First-principles data

Within r2SCAN molecular dynamics, the recoil ejection of C from the surface of bare 4H-SiC(11-20) (outward normal impulse on an outermost carbon atom bound to the surface via 3 silicon neighbors, recoil energy 10.97 eV, one trajectory in a 1.07 nm² simulation cell at 0 K) is found to have a local moment μ_C (within atomic spheres, t = 4.13 fs) of 0.00 μ_B, a local moment μ_C (within atomic spheres, t = 8.68 fs) of 0.00 μ_B, a local moment μ_C (within atomic spheres, t = 13.15 fs) of 0.00 μ_B, a local moment μ_C (within atomic spheres, t = 19.85 fs) of 0.80 μ_B, a local moment μ_C (within atomic spheres, t = 27.96 fs) of 0.88 μ_B and a local moment μ_C (within atomic spheres, t = 39.42 fs) of 0.95 μ_B.